* KWO3 in Pn-3, no. 201, (210) face: r2SCAN+rVV10 (remark: perhaps lowered by a distortion) γ_surf 1.00 J/m^2